With r²SCAN shifted to the HSE06 gap, we obtain for OsRhMgO6 (P42nm, no. 102) a theoretical absorption edge offset above E_g of 0.01 eV, a direct absorption edge (α = 10 μm⁻¹) of 0.88 eV, an α_dir(589 nm) of 61 per μm and a η_max of an ideal 0.5 μm thick solar cell (direct transitions only) of 25.5 %.